Computed values

According to RPBE//rev-vdW-DF2, AlH3(a) → AlH2(a) + H(a) on the Rh(111) facet has an intrinsic activation energy of the surface step, from the adsorbed reactant of 0.05 eV and a TS energy vs. gas-phase reactant of -3.05 eV. According to r2SCAN+rVV10//rev-vdW-DF2, the dissociation of adsorbed AlH2I into adsorbed AlHI and H on the Al/Ni-terminated NiAl(110) surface (remark: the same calculation in rev-vdW-DF2 missed its lab check; the top lies below the separated reactants or products) has an intrinsic activation energy of the surface step, from the adsorbed reactant of -0.03 eV and a TS energy vs. gas-phase reactant of -2.51 eV. According to rev-vdW-DF2, BOH(a) → OH(a) + B(a) on the Mo(111) facet (remark: this method missed its lab check) has an intrinsic activation energy of the surface step, from the adsorbed reactant of 0.66 eV. At the optB88-vdW//rev-vdW-DF2 level, CHCCHCCHCO* dissociation into CHCCHCCH* and CO* on Ru(0001) (remark: the same calculation in rev-vdW-DF2 missed its lab check) shows an intrinsic activation energy of the surface step, from the adsorbed reactant of 0.92 eV. According to optB88-vdW//rev-vdW-DF2, the reaction TiH(NH2)Cl* → TiHCl* + NH2* on N/Ti-terminated TiN(100) (remark: the same calculation in rev-vdW-DF2 missed its lab check) has an intrinsic activation energy of the surface step, from the adsorbed reactant of 1.53 eV. According to rev-vdW-DF2, the splitting of cyclo[CH2CH2CH2CHCH2CH2CHCH] into cycloocta-1,5-diene and atomic hydrogen on iridium (211) (all species adsorbed) (cod: 1,5-cyclooctadiene) (remark: this method missed its lab check) has an intrinsic activation energy of the surface step, from the adsorbed reactant of 0.21 eV. At the optB88-vdW//rev-vdW-DF2 level, the dissociation of adsorbed RhF4 into adsorbed RhF3 and F on the Al/Rh-terminated RhAl(110) surface (remark: the same calculation in rev-vdW-DF2 missed its lab check; further bonds break past the saddle; the top lies below the separated reactants or products) shows an intrinsic activation energy of the surface step, from the adsorbed reactant of 0.39 eV. At the rev-vdW-DF2 level, the reaction Rh(acac)3* → Rh(acac)2* + acac* on Si-terminated MnP-type RhSi(011) (axes b < a < c) (acac: acetylacetonate) (remark: this method missed its lab check; the path may rise further; only an estimate, as no saddle converged) shows an intrinsic activation energy of the surface step, from the adsorbed reactant of 0.61 eV and a TS energy vs. gas-phase reactant of -1.09 eV. According to RPBE//rev-vdW-DF2, the reaction cyclo[C(CH2CH3)(SiH)CHCHCHCH]* → cyclo[C(CH2CH3)(Si)CHCHCHCH]* + H* on Ni/Si-terminated NiSi(010) (axes b < a < c) has an intrinsic activation energy of the surface step, from the adsorbed reactant of 0.46 eV. According to r2SCAN+rVV10//rev-vdW-DF2, the reaction SiCl2I2* → SiCl2I* + I* on Si-terminated hexagonal MoSi2(10-11) (remark: the same calculation in rev-vdW-DF2 missed its lab check; the surface itself rearranges) has an intrinsic activation energy of the surface step, from the adsorbed reactant of 0.49 eV and a TS energy vs. gas-phase reactant of -0.16 eV. According to RPBE//rev-vdW-DF2, the decomposition of adsorbed Al(CH3CH(CH3)O)(CH3) to adsorbed Al(CH3) and CH3CH(CH3)O on aluminum-terminated Al3Ti(110) (remark: the saddle has no imaginary mode on a rigid slab) has an intrinsic activation energy of the surface step, from the adsorbed reactant of 0.61 eV. According to r2SCAN+rVV10//rev-vdW-DF2, SiI* → I* + Si* on Si-terminated PtSi(011) (b < a < c setting) (remark: the same calculation in rev-vdW-DF2 missed its lab check) has an intrinsic activation energy of the surface step, from the adsorbed reactant of 0.09 eV. According to r2SCAN+rVV10//rev-vdW-DF2, the reaction Ir(Cp)* → Ir* + (Cp)* on Si-terminated IrSi(011) (axes b < a < c) (remark: the same calculation in rev-vdW-DF2 missed its lab check; a much lower path may exist; DFT didn't follow the whole path) has an intrinsic activation energy of the surface step, from the adsorbed reactant of 2.18 eV. At the r2SCAN+rVV10//rev-vdW-DF2 level, Al(CH3)Cl2* dissociation into AlCl2* and CH3* on Cu(111) (remark: the same calculation in rev-vdW-DF2 missed its lab check) shows an intrinsic activation energy of the surface step, from the adsorbed reactant of 0.70 eV and a TS energy vs. gas-phase reactant of -0.89 eV. At the RPBE//rev-vdW-DF2 level, the reaction Ru(tmm)(CO)3* → Ru(tmm)(CO)2* + CO* on Ru/Si-terminated CsCl-type RuSi(110) (tmm: trimethylenemethane) (remark: the saddle is mainly another motion than the bond's breaking; the reactant is unbound in this method, so this means little) shows an intrinsic activation energy of the surface step, from the adsorbed reactant of 1.40 eV. At the r2SCAN+rVV10//rev-vdW-DF2 level, the surface reaction AlFI3* → AlI3* + F* on the Al-terminated γ-TiAl(110) surface (remark: the same calculation in rev-vdW-DF2 missed its lab check; the path may rise further; only an estimate, as no saddle converged; the slab's lower magnetic state isn't used; a reactant or product has no intact minimum; further bonds break past the saddle) shows an intrinsic activation energy of the surface step, from the adsorbed reactant of 0.95 eV. At the RPBE//rev-vdW-DF2 level, the reaction Ti(N(CH3)2)(Cp)* → Ti(N(CH3)2)* + (Cp)* on Si-terminated C49-TiSi2(021) (axes a < c < b) shows an intrinsic activation energy of the surface step, from the adsorbed reactant of 1.19 eV. According to rev-vdW-DF2, *PF2 → *PF + *F on Mo3Si(110) (Si-terminated) (remark: this method missed its lab check) has an intrinsic activation energy of the surface step, from the adsorbed reactant of 0.30 eV. According to RPBE//rev-vdW-DF2, the reaction Mo(NH)Cl4* → MoCl4* + NH* on Mo/N-terminated β-Mo2N(001) has an intrinsic activation energy of the surface step, from the adsorbed reactant of 1.47 eV. According to r2SCAN+rVV10//rev-vdW-DF2, the dissociation of adsorbed CH3CC into adsorbed CH2CC and H on the Al/Ir-terminated IrAl(110) surface (remark: the same calculation in rev-vdW-DF2 missed its lab check) has an intrinsic activation energy of the surface step, from the adsorbed reactant of 1.07 eV. According to RPBE//rev-vdW-DF2, SiHOC(CH3)(CHC(CH3)(O))(ads) → SiOC(CH3)(CHC(CH3)(O))(ads) + H(ads) on Ni(111) has an intrinsic activation energy of the surface step, from the adsorbed reactant of 0.44 eV. At the r2SCAN+rVV10//rev-vdW-DF2 level, the elementary step CH3CHNHCH3* → CH3CNHCH3* + H* on the Ni-terminated (100) surface of δ-Ni2Si (axes b < a < c) (remark: the same calculation in rev-vdW-DF2 missed its lab check) shows an intrinsic activation energy of the surface step, from the adsorbed reactant of 0.81 eV.